Computed values

CaMg₂Zn₉ (space group No. 12) by hybrid DFT (HSE06) → computed energy gap 0.00 eV
Al₅As₃P₂ (space group No. 5) by hybrid DFT (HSE06) → computed energy gap 2.13 eV
Ge₃NiSr (space group No. 107), (100) surface plane, film thickness 8.7 Å by hybrid DFT (HSE06) → computed energy gap 0.00 eV
CrS2 (space group R3m), sheet, 3 layers by HISS → computed energy gap 1.04 eV
AsClSe (space group No. 11), 2D sheet, 2-layer by HSE06+D3 → computed energy gap 1.69 eV
Cl₆IRb (space group No. 166) by DFT (r2SCAN) → computed energy gap 2.13 eV
InPdTiZr (space group No. 99) by HSEsol → computed energy gap 0.00 eV
Co₄Ga₃Ge (space group No. 123), (110) surface plane, film thickness 4.0 Å by hybrid DFT (HSE06) → computed energy gap 0.00 eV